First-principles data

With r2SCAN+SOC, we obtain for C<sub>10</sub>H<sub>10</sub>Ag<sub>3</sub>N<sub>3</sub>O<sub>12</sub>S<sub>2</sub> (space group Pc, no. 7) a spin splitting of the valence band of 2 meV and a magnitude of the conduction-band spin splitting of 0.00 meV.
Calculations on Mg2Ni3O8 (space group P63mc) with r2SCAN+SOC yield a spin splitting of the valence band of 0.00 meV and a magnitude of the conduction-band spin splitting of 0.00 meV.
With r2SCAN+SOC, we obtain for SrPdO<sub>2</sub> (space group Cmcm, no. 63) a spin splitting of the valence band of 0.00 meV, an α (VB spin splitting) of 0.00 eV Å, a magnitude of the conduction-band spin splitting of 0.00 meV and a CB spin-splitting coefficient α of 0.00 eV Å.
Calculations on C<sub>8</sub>H<sub>10</sub>K<sub>4</sub>O<sub>13</sub> (space group C2, no. 5) with r2SCAN+SOC yield a spin splitting of the valence band of 0.00 meV and a magnitude of the conduction-band spin splitting of 0.00 meV.
With r2SCAN+SOC, we obtain for Na2LaYF8 (space group I-4m2) a spin splitting of the valence band of 0.00 meV and a magnitude of the conduction-band spin splitting of 5 meV.
Calculations on ordered BaTe<sub>0.5</sub>Se<sub>0.25</sub>S<sub>0.25</sub> (space group P2/m, no. 10) with r2SCAN+SOC yield a spin splitting of the valence band of 0.00 meV, an α (VB spin splitting) of 0.00 eV Å, a magnitude of the conduction-band spin splitting of 0.00 meV and a CB spin-splitting coefficient α of 0.00 eV Å.
Calculations on Sr(AsF<sub>6</sub>)<sub>2</sub> (space group I-42d, no. 122) with r2SCAN+SOC yield a spin splitting of the valence band of 0.00 meV and a magnitude of the conduction-band spin splitting of 0.00 meV.
Calculations on HgN2F2 (space group C2/m) with r2SCAN+SOC yield a spin splitting of the valence band of 0.00 meV, an α (VB spin splitting) of 0.00 eV Å, a magnitude of the conduction-band spin splitting of 0.00 meV and a CB spin-splitting coefficient α of 0.00 eV Å.
With r2SCAN+SOC, we obtain for Bi<sub>2</sub>MgS<sub>4</sub> (space group R-3m, no. 166) a spin splitting of the valence band of 0.00 meV, an α (VB spin splitting) of 0.00 eV Å, a magnitude of the conduction-band spin splitting of 0.00 meV and a CB spin-splitting coefficient α of 0.00 eV Å.
With r2SCAN+SOC, we obtain for Mg<sub>2</sub>Te<sub>2</sub>O<sub>7</sub> (space group Cm, no. 8) a spin splitting of the valence band of 4 meV, an α (VB spin splitting) of 0.14 eV Å, a magnitude of the conduction-band spin splitting of 6 meV and a CB spin-splitting coefficient α of 0.12 eV Å.
Calculations on CdGaAlSe3S (space group P1) with r2SCAN+SOC yield a spin splitting of the valence band of 21 meV, an α (VB spin splitting) of 0.22 eV Å, a magnitude of the conduction-band spin splitting of 0.00 meV and a CB spin-splitting coefficient α of 0.09 eV Å.
Calculations on ordered In<sub>0.75</sub>Al<sub>0.25</sub>N (space group Cm, no. 8) with r2SCAN+SOC yield a spin splitting of the valence band of 0.00 meV, an α (VB spin splitting) of 0.06 eV Å and a magnitude of the conduction-band spin splitting of 0.00 meV.